Task: estimate the HSE06 result for Bi substituting for Ge in GeF2 in P212121 (1 in 8).
Answer: calculated max. energy gap near EF 1.987 eV, calculated E_LUMO − E_HOMO 1.880 eV, total magnetic moment per cell 1 μ_B and largest atomic spin magnetic moment 0.486 μ_B

Task: estimate the r2SCAN result for Ca replacing In in chalcopyrite CuInSe2 in I-42d (1 in 8).
Answer: ΔE_sub -1.76 eV

Q: What does HISS give for TaMo3Ge4Si4 in Pm?
A: The D(E) averaged from about 0.4 eV below to about 0.4 eV above EF is 0.155 states/eV per atom.

Q: What does HSE06 give for hexagonal Nb4InC2Bi (11-20) in P-6m2 (6.5 Å film)?
A: The electron work function is 3.81 eV.

Task: estimate the SG4 result for LaScAl4 in C2/m.
Answer: D(E) averaged from about 0.4 eV below to about 0.4 eV above EF 0.598 states/eV per atom

Task: estimate the evGW@r²SCAN result for tetragonal Al4PAs2Sb in I-4.
Answer: calculated electronic band gap 1.82 eV

Task: estimate the MACE-MPA-0+D3(BJ) (machine-learned potential) result for a neutral Se vacancy (site 2 of 2) in triclinic AgSe2O5 in P-1 (32-atom cell, from the pure elements) (remark: doubtful: it relaxed to a cell whose proportions differ from the given one's by over 8%).
Answer: E_f 3.43 eV

Q: What does PBEsol give for a (11-20) film of Ni2CuIn2 (about 8 Å thick (on the ordered crystal's own axes), with Sn for the outermost In)?
A: The nearest-neighbor distance averaged over all atoms is 2.486 Å, the thickness t measured between outermost atomic centres is 6.861 Å and the nearest-neighbour separation between a substitutional atom and the host film is 2.482 Å.

Task: estimate the r²SCAN+SOC result for Pb replacing Ag in tetragonal Sc2IrAg in P4/mmm (1 in 8).
Answer: D(E) averaged from about 0.4 eV below to about 0.4 eV above EF 0.553 states/eV per atom

Task: estimate the HISS result for tetragonal TiNi4P2 (0 0 1) in P4_2/mnm (8.8 Å film).
Answer: electron work function 4.85 eV

Q: What does r2SCAN give for monoclinic MgHgO2 in C2/c?
A: The calculated minimum vertical band gap is 2.799 eV.

Task: estimate the HSE06 result for the (010) surface of MgPb2SnSe4 in C2/m (6.3 Å film) (remark: doubtful: the run may have ended in a false, metastable or unconverged electronic or spin state).
Answer: electron work function 4.26 eV

Q: What does r2SCAN give for S replacing Se (site 2 of 3) in triclinic Tl2GeSe3 in P-1 (1 in 18)?
A: The ΔE_sub is -0.09 eV.

Q: What does PBEsol give for tetragonal YScIn2N4 (1 0 0) in I-4m2 (7.1 Å film)?
A: The surface energy is 0.97 J m-2.

Task: estimate the r²SCAN+SOC result for B substituting for C (site 3 of 3) in Ta6C3N in R3 (1 in 12).
Answer: D(E) averaged from about 0.4 eV below to about 0.4 eV above EF 0.370 states/eV per atom

Q: What does PBEsol+D3(BJ) give for monoclinic Cd3Zn2Se3Te2 in Cm (remark: doubtful: it includes the strain energy of another functional's geometry)?
A: The heat of formation is -0.34 eV/atom.

Task: estimate the PBEsol result for monoclinic Zn3SeTe2 in Cc.
Answer: directionally averaged hole effective mass (harmonic mean) 0.219 m_e, Voigt–Reuss–Hill shear modulus 25.53 GPa, Hill-averaged Young's modulus 66.27 GPa, Voigt-Reuss-Hill Poisson ratio ν_VRH 0.298 and longitudinal wave velocity of the polycrystalline aggregate 3.958 km s⁻¹

Q: What does HSE06 give for a (100)-cut slab of CsBi2F7 (about 7 Å thick (on the ordered crystal's own axes))?
A: The VBM depth below vacuum is 7.39 eV.

Q: What does DD-PBE0 give for neutral H in an interstitial position in tetragonal Li2PtF6 in P4_2/mnm (36-atom cell)?
A: The calculated max. energy gap near EF is 3.235 eV, the calculated E_LUMO − E_HOMO is 0.000 eV, the total magnetic moment per cell is 1 μ_B and the largest atomic spin magnetic moment is 0.345 μ_B.

Task: estimate the r2SCAN result for Hf4FeZn in P4/mmm (remark: doubtful: a missing or small moment may come from starting with too little spin, or none).
Answer: D(E) averaged from about 0.4 eV below to about 0.4 eV above EF 0.679 states/eV per atom, Voigt–Reuss–Hill shear modulus 65.59 GPa, Hill-averaged Young's modulus 168.4 GPa, elastic modulus C11 239.2 GPa, elastic modulus C12 61.43 GPa and elastic modulus C13 98.69 GPa

Task: estimate the MACE-MPA-0 (machine-learned potential) result for KRbSn2S2O in C2/m (remark: doubtful: it relaxed to a cell whose proportions differ from the given one's by over 8%).
Answer: incompressibility 20 GPa

Task: estimate the HSE06 result for monoclinic CsSnFBr2 in P2_1/m.
Answer: calculated electronic band gap 3.61 eV

Task: estimate the OFR2 result for rhombohedral In4PAs3 in R-3m.
Answer: D(E) averaged from about 0.2 eV below to about 0.2 eV above EF 0.567 states/eV per atom

Q: What does r2SCAN give for trigonal Zr2Pd4ZnAl (10-10) in P-3m1 (11.1 Å film)?
A: The D(E) averaged from about 0.2 eV below to about 0.2 eV above EF is 0.531 states/eV per atom.